Calculated properties

Compound	Symmetry	Method	Volume-specific absorption cross-section σ_abs/V of a small sphere in H₂O (400–700 nm) [μm²/μm³]	Volume-specific absorption cross-section σ_abs/V of a small sphere in H₂O (700–1350 nm) [μm²/μm³]
La2Pt3AgZn4	P-4m2	DFT (r2SCAN)	22	5.0